Computed values

| Formula | Case | Method | Work function [eV] |
|---|---|---|---|
| α-zirconium monosilicide | (010) surface plane, 7.6 Å film | PBEsol | 3.6 |